First-principles data

## Sc(CH3NC(CH3)NCH2)(Me-amd)2 adsorbed on Al/Sc-terminated Al3Sc(111), Me-amd: N,N'-dimethylacetamidinate
rev-vdW-DF2 results
shortest bond from adsorbate N to surface Sc: 2.29 Å
longest Sc-N bond length within the adsorbate: 2.49 Å
longest C-N bond length within the adsorbate: 1.47 Å
longest C-C bond length within the adsorbate: 1.51 Å
longest Sc-C bond length within the adsorbate: 2.67 Å